First-principles data

* LiAgSO4 in I-4: GGA-PBEsol enthalpy of formation -1.42 eV per atom
* epsilon-Ti2N in P42/mnm, +1.5% uniaxial strain along [110], other dimensions held: r2SCAN-L electronic DOS in a window of about ±0.2 eV centered on the Fermi energy 0.497 states/eV per atom, strain energy 3.178 meV atom⁻¹, tension-positive uniaxial stress 5.776 GPa
* Sr2AgAl in P4/mmm: MACE-MPA-0 (machine-learned potential) lowest ω_opt(Γ) (< 0 if imaginary) 46.85 cm-1
* Mg3Zn3S2Te2Se2 in Cm: GGA-PBEsol electron effective mass m* 0.15 m0
* AuSeO3 in P2_1/m: HSE (remark: doubtful: it includes the strain energy of another functional's geometry) enthalpy of formation -0.04 eV per atom
* K2NbBiO6 (potassium niobium bismuth oxide) in Fm-3m: QSGW theoretical band gap 2.87 eV
* BeZn2S3 (beryllium zinc sulfide) in Imm2, at 9 gigapascals: PET-OMAD-S (machine-learned potential) average volume per atom 15.9 Å³ per atom
* Ga3AlN2As2 in Cm: r²SCAN lowest ω_opt(Γ) (< 0 if imaginary) 67.81 cm-1
* TiNbAl in P63/mmc: MACE-MPA-0 (machine-learned potential) lowest ω_opt(Γ) (< 0 if imaginary) 88.62 cm-1
* Ba3SeTe2 in P-3m1: MACE-MPA-0 (machine-learned potential) average volume per atom 41.9 Å³ per atom
* Y4As3S in Cmmm: WC theoretical band gap 0.00 eV
* L12 PtCu3, -1.2% (001) biaxial strain: MS2 electronic DOS in a window of about ±0.2 eV centered on the Fermi energy 0.491 states/eV per atom